We ran HSE06-D3(BJ)//r2SCAN+rVV10 on the ligand transfer F* + AlCl(CH3)2 → Cl* + AlF(CH3)2, which hands Cl to a top Si atom (originally bonded to 3 O and 1 F) on amorphous SiO₂ with 4.1 F/nm² (1.45 nm² slab cell) (remark: not checked against measurements; one patch of a glass that a learned potential made) and found that its adsorption energy before reaction (negative if bound) is -0.83 eV and its reaction energy (from the separated reactants to the separated products) is 0.32 eV.
We ran HSE06-D3(BJ)//r2SCAN+rVV10 on the reaction AsH3(g) → AsH2* + H* (dissociative adsorption) at the two atoms of one dimer (bare Si and bare Si) on clean Si(001)-2×1, strained by +1.5% in its plane (2.44 nm² cell) (remark: not checked against measurements) and found that its adsorption energy before reaction (negative if bound) is -1.18 eV and its reaction energy (from the separated reactants to the product) is -2.62 eV.
When the etch step (*Ge)(*GeH)(*Si)Si(OH) + HF(g) → (*Ge)(*Si)SiF(OH) + *GeH2 (HF breaking the Si-Ge dimer bond) on Si₀.₅Ge₀.₅(100) fully covered by OH–Si–Ge–H dimers, with the adsorbates on alternating sides of the row (initial d(Si–O) = 1.66 Å, d(Si–Si) = 2.36 Å, d(Si–Ge) = 2.40 and 2.46 Å at the reacting Si, 2.46 Å bond cleaved, 1.22 nm² supercell) is calculated with RPBE//r2SCAN+rVV10 (remark: not checked against measurements; one random arrangement of the alloy), the adsorption energy before reaction (negative if bound) is -0.35 eV and the reaction energy (from the separated reactants to the product) is -0.88 eV.